Calculated properties

a-In-Ga-Zn-O (In:Ga:Zn = 2:1:1) containing an O_i defect, site hosting a peroxide (O₂²⁻) unit at defect charge 0, one O lying 2.12 and 2.22 Å from two In atoms, the other 2.01 Å from Zn and 2.16 Å from In
functional: HSE
remark: a learned potential made the glass; not checked against measurements, and a related check on crystals missed; a single hole may be bound too weakly; one site in one model
effective correlation energy U: -0.82 eV

As vacancy near the heterointerface of In0.5Al0.5As grown pseudomorphically on In0.5Ga0.5As(001), 2.2 Å from interface 1 on the In0.5Al0.5As side, at a site with 2 Al and 2 In nearest neighbours
functional: HISS
remark: one site in one model; the defect moves or rebonds away from this site; includes a wider rearrangement of the stack; not converged with the cell's size; the same calculation in HSE06 missed its lab check
disproportionation energy U_eff for 2 D^q → D^(q+1) + D^(q−1), q = -2: -0.19 eV

H interstitial adjacent to the In-terminated InAs(001)/Al2O3 interface, 7.1 Å into the InAs from interface 1, the upper cation-terminated (001) face of InAs against Al2O3, bonded to 1 As at charge +1, bonded to 1 In at charge -1
functional: TASK
remark: one site in one model; its depth differs with its charge; the same calculation in HSE06 missed its lab check
disproportionation energy U_eff for 2 D^q → D^(q+1) + D^(q−1), q = 0: -1.06 eV

a-In-Ga-Zn-O (In:Ga:Zn = 2:1:2) containing an O_i defect, at a site where it rests at charge 0 as a peroxide ion, with O bonded to Ga at 1.97 Å, In at 2.24 Å, and O bonded to Zn at 1.98 Å, Zn at 2.00 Å, Zn at 2.43 Å
functional: HSE
remark: a learned potential made the glass; not checked against measurements, and a related check on crystals missed; a single hole may be bound too weakly; one site in one model; a lower form exists; includes a lasting rearrangement of the glass
effective correlation energy U: -0.86 eV

Ga on As's site near the interface of pseudomorphic In0.5Ga0.5As on InP(001), 6.7 Å into the In0.5Ga0.5As from interface 1, at a site bonded to 2 Ga + 2 In
functional: r²SCAN
remark: one site in one model; the same calculation in HSE06 missed its lab check
disproportionation energy U_eff for 2 D^q → D^(q+1) + D^(q−1), q = -1: 0.33 eV

a Ga vacancy near the interface of pseudomorphic Al0.5Ga0.5N on GaN(0001), 6.2 Å into the GaN from interface 1, the Ga face, (0001), of GaN against Al0.5Ga0.5N, at a site bonded to 4 N
functional: HISS
remark: one site in one model; a broken-symmetry spin state; the same calculation in HSE06 missed its lab check
disproportionation energy U_eff for 2 D^q → D^(q+1) + D^(q−1), q = 0: 0.53 eV

interstitial O2 molecule in amorphous In-Ga-Zn oxide (In:Ga:Zn = 1:1:2), mean across sites adjacent to voids
functional: HISS
remark: a learned potential made the glass; not checked against measurements, and a related check on crystals missed
effective correlation energy U: 0.01 eV

V_N near the SiO2/GaN(1-100) interface, 4.4 Å into the GaN from interface 1, site bonded to 4 Ga
functional: HSE
remark: one site in one model; this method missed its lab check
disproportionation energy U_eff for 2 D^q → D^(q+1) + D^(q−1), q = +2: -0.05 eV
disproportionation energy U_eff for 2 D^q → D^(q+1) + D^(q−1), q = +1: 2.57 eV
disproportionation energy U_eff for 2 D^q → D^(q+1) + D^(q−1), q = 0: 0.14 eV

interstitial H near the interface of SiO2 on relaxed Si0.25Ge0.75(001), 8.6 Å into Si0.25Ge0.75 from interface 1, bonded to 1 Ge + 1 Si at charge +1 and to 1 Si at charge -1
functional: HISS
remark: one site in one model; the same calculation in HSE06 missed its lab check
disproportionation energy U_eff for 2 D^q → D^(q+1) + D^(q−1), q = 0: -0.52 eV

interstitial oxygen near the interface between SiO2 and Si(111), d = 0.6 Å into Si from interface 1, 2-fold Si coordination for q = 0, 2-fold for q = -2
functional: r²SCAN
remark: one site in one model; its rebonding leaves an atom further out short of a bond; its depth differs with its charge; the same calculation in HSE06 missed its lab check
disproportionation energy U_eff for 2 D^q → D^(q+1) + D^(q−1), q = -1: -2.21 eV

Zn replacing Hf near the interface of an amorphous HfO2 layer on amorphous InGa3Zn2O8, at a depth of 1.3 Å in amorphous HfO2 from interface 2, 6-fold coordinated by O
functional: HSE
remark: one site in one model; not converged with the cell's size; this method missed its lab check
disproportionation energy U_eff for 2 D^q → D^(q+1) + D^(q−1), q = -1: 0.08 eV

Al vacancy near the interface of SiO2 on polar Al0.25Ga0.75N surfaces, site 5.9 Å inside Al0.25Ga0.75N from interface 1, where the metal face (0001) of Al0.25Ga0.75N meets SiO2, with 4 N nearest neighbours
functional: TASK
remark: one site in one model; not converged with the cell's size; an unsure charge correction; a broken-symmetry spin state; the same calculation in HSE06 missed its lab check
disproportionation energy U_eff for 2 D^q → D^(q+1) + D^(q−1), q = -1: 0.53 eV

V_N near the Al2O3/Al0.25Ga0.75N(0001) interface, Al0.25Ga0.75N (000-1) N-face against Al2O3, interface 2, 0.9 Å into Al0.25Ga0.75N, site bonded to 1 Al + 3 Ga
functional: HISS
remark: one site in one model; the defect moves or rebonds away from this site; includes a wider rearrangement of the stack; not converged with the cell's size; the same calculation in HSE06 missed its lab check
disproportionation energy U_eff for 2 D^q → D^(q+1) + D^(q−1), q = +2: -0.62 eV

interstitial H near the interface of Al2SiO5 on GaN(0001), 1.8 Å into the GaN from interface 1, the Ga face, (0001), of GaN against Al2SiO5, bonded to 1 N at charge +1, bonded to 1 Ga at charge -1
functional: r²SCAN
remark: one site in one model; the H stays a proton, with its electrons on the stack's own atoms; its depth differs with its charge; the same calculation in HSE06 missed its lab check
disproportionation energy U_eff for 2 D^q → D^(q+1) + D^(q−1), q = 0: -1.10 eV

H_i near SiO2 on polar-face 4H-SiC (model 3), 1.7 Å into the 4H-SiC from interface 1, the Si face, (0001), of 4H-SiC against SiO2, bonded to 1 C at charge +1, bonded to 3 Si at charge -1
functional: TASK
remark: one site in one model; the same calculation in HSE06 missed its lab check
disproportionation energy U_eff for 2 D^q → D^(q+1) + D^(q−1), q = 0: -1.02 eV

a-In-Ga-Zn-O (In:Ga:Zn = 1:3:6) containing an O_i defect, at a site where it relaxes in charge state 0 to a peroxide ion, with O–Zn bonds of 1.92, 1.95 and 2.24 Å on one O and 1.98 and 2.10 Å on the other
functional: HSE06 (relaxed in HSE06)
remark: a learned potential made the glass; not checked against measurements, and a related check on crystals missed; one site in one model; includes a lasting rearrangement of the glass
effective correlation energy U: 0.17 eV